Calculated properties

## Na3MoO3F3 (R3)
r²SCAN results
15 component of the elastic stiffness tensor in Voigt notation: -5.3 GPa